First-principles data

cubic Y2O3 in Ia-3, Vac_O-Hf_Y associate, charge 0, spin 1/2, on the Y site with 6 O at a mean 2.28 Å, about C1 symmetry, nucleus: O with 4 Y at 2.23 to 2.29 Å, 4.51 Å from the atom with the most spin / HSE06 / Np↑ − Np↓ in the atom's PAW sphere: 0.006 electrons
amorphous HfO2 with 6.7 OH per nm², surface Hf atom (bonded to 6 O, and to O of the adsorbate; 3.1 Å below the adsorbate-free surface's top heavy atom) beside intact adsorbed SOCl2, coverage 0.84 per nm² / HSE06 ΔSCF on r2SCAN+rVV10 geometries (remark: its lab check passed, but had no case like this; one small patch, and a learned potential made the glass; at best metastable, as a reacted form is lower; less sure for a transition metal in a compound) / ΔBE(Hf 4f7/2) vs. the substrate peak: 0.43 eV